Simulation summary

a single Mg adatom at an A step (with a square microfacet) of Ir(111) was studied in RPBE (remark: the same calculation in r2SCAN+rVV10 missed its lab check on metal adatoms), where its adsorption energy at the step foot, relative to the free atom (negative = bound) equals -3.249 eV.
Hg on Mg's site in MgO [Fm-3m] (charge +2, spin 1, about Oh symmetry, nucleus: Mg with 6 O at 2.05 to 2.16 Å, 3.05 Å from the atom with the most spin, mean of 12 alike) was studied in r²SCAN on HSE06 geometries, where its Voronoi atomic spin population ρ equals -0.004 electrons.
Ni at the coincidence interface of Ir(111) with N-terminated TiN(111) (one solute atom per 1.02 nm², matched at 16:13 surface cells, rotated by 13.9°, TiN strained by 0.8% and 0.8%) was studied in PBEsol (remark: the same calculation in r2SCAN missed its lab check; an idealized interface, with no sites tried inside the TiN), where its Rice-Wang strengthening energy per solute atom (positive = strengthening, negative = embrittling), solute remaining on the Ir surface equals -0.85 eV.
perovskite (BaTiO<sub>3</sub>)_8 containing 2 substitutional Pb at Ba positions (unstressed Cm phase, single quasi-random configuration, pseudocubic frame with a ≤ b ≤ c) was studied in PBEsol on r²SCAN+rVV10 geometries (remark: not checked against measurements), where its mean Born effective charge Z*<sub>aa</sub> of Pb equals 3.44 e, its mean Born effective charge Z*<sub>bb</sub> of Pb equals 3.44 e, its mean Born effective charge Z*<sub>cc</sub> of Pb equals 3.72 e, its mean Born effective charge Z*<sub>aa</sub> of Ba equals 2.84 e, its mean Born effective charge Z*<sub>bb</sub> of Ba equals 2.84 e and its mean Born effective charge Z*<sub>cc</sub> of Ba equals 2.84 e.
Within TASK, an O vacancy near the interface of monoclinic HfO2(001) on amorphous SiO2 (6.2 Å into the amorphous SiO2 from interface 1) (remark: one site in one model; a metastable level in HSE06; the same calculation in HSE06 missed its lab check) is found to have a (+1/0) charge transition level above the VBM of monoclinic HfO<sub>2</sub> of 0.86 eV.
Ir-site Mo at the [1-10] symmetric tilt Σ3 (111) grain boundary in CsCl-type IrAl (site of lowest segregation energy, one solute atom per 0.62 nm²) was studied in r2SCAN, where its distance between the molybdenum solute and its closest aluminum neighbor equals 2.65 Å, its distance between the molybdenum solute and its closest iridium neighbor equals 2.85 Å, its Bader charge of solute Mo equals -0.28 e, its Hirshfeld-projected local moment on the Mo impurity atom equals 1.54 μB and its Voronoi polyhedral volume of the Mo solute atom equals 14.5 Å³.
Within PBEsol ΔSCF on r²SCAN+rVV10 geometries, a C atom (bonded to O and Co; one of 2 alike) of intact adsorbed CoCp(CO)2 on hydroxylated monoclinic ZrO2(-111), with 4.5 bridging OH per nm² (coverage 0.75 per nm²) (remark: not checked against measurements; less sure, as electrons probably drifted into a level that the hole pulls down) is found to have a core-level C 1s binding-energy shift (relative to C bonded to O and Co in gaseous CoCp(CO)2) of -0.46 eV.
a shorted capacitor of wurtzite Al0.75Y0.25N (0001) between W(110) electrodes (8 cation planes thick, ordered alloy with zigzag chains of the rarer cation, bcc W strained to fit the film, single domain) was studied in LDA on r²SCAN+rVV10 geometries (remark: not checked against measurements; the electrode is strained by up to 5.4%; an interface reacted), where its out-of-plane electric field in the film (negative when opposite to the polarization) equals 4.2 MV/cm.
Within DD-PBE0, diffusion of the B interstitial or interstitialcy along the Σ3 (111)[1-10] symmetric tilt grain boundary in diamond-cubic Si (charge +1) (remark: not checked against measurements; no finite-size charge correction; its electronic state is unsure; not relaxed in its magnetic state) is found to have a migration barrier along [1-10] of 1.00 eV, a migration barrier along [11-2] of 1.00 eV and a minimum migration barrier over directions, relative to the bulk value of 0.18 eV.
The reaction Ga-N-H* + TiCl4 → Ga-N-TiCl3* + HCl (next cycle's ligand exchange; following N-H* + GaMe3 → N-GaMe2* + CH4 and then N-GaMe2* + NH3 → N-GaMe(NH2)* + CH4 and then N-GaMe(NH2)* + NH3 → N-Ga(NH2)2* + CH4; the grafted Ga is bonded to one N and one NH2 of the surface) on (0001) surface of β-Si<sub>3</sub>N<sub>4</sub> covered with NH<sub>2</sub> (6.0 nm⁻²) and NH (6.0 nm⁻²) (simulation box cross-sectional area: 1.50 nm2) was studied in HSE06-D3(BJ)//r²SCAN+rVV10 with a ωB97M-V cluster correction (remark: not checked against measurements), where its ΔE<sub>ads</sub> of the pre-reaction complex (negative when bound) equals -2.20 eV, its reaction energy from separated reactants to separated products equals -0.33 eV, its E(adsorbed products before desorption) − E(separated reactants) equals -1.32 eV and its ΔE<sub>des</sub> (gaseous product) equals 1.00 eV.
Within r2SCAN, Sn at the coincidence interface of Mo(110) with Ta-terminated WC-type TaN(0001) (one solute atom per 1.05 nm², matched at 15:14 surface cells, rotated by 0.4°, TaN strained by 1.4% and -0.7%) (remark: not checked against measurements; an idealized interface, with no sites tried inside the TaN; the host has moments that may be an artifact) is found to have a solute segregation energy to the free TaN fracture surface relative to a substitutional site in bulk Mo (negative if bound) of -1.85 eV.
A nearest-neighbor Hf<sub>Si</sub>–Sn<sub>Si</sub> pair in α-quartz silica (charge -1, spin 1/2, about C1 symmetry, nucleus: O with 1 Si at 1.59 Å and 1 Sn at 2.06 Å, 2.06 Å from the atom with the most spin) was studied in r²SCAN on HSE06 geometries (remark: a lower, rearranged state exists), where its quadrupolar coupling constant χ of oxygen-17 equals 3.90 MHz and its Voronoi atomic spin population ρ equals 0.173 electrons.